Computed values

Fe2Ga [No. 139]
functional: r²SCAN
magnetic moment: 1.68 μB/atom

CsCd4Al5Te12 [No. 1]
functional: HSE06+D3
magnetic moment: 0.00 μB/atom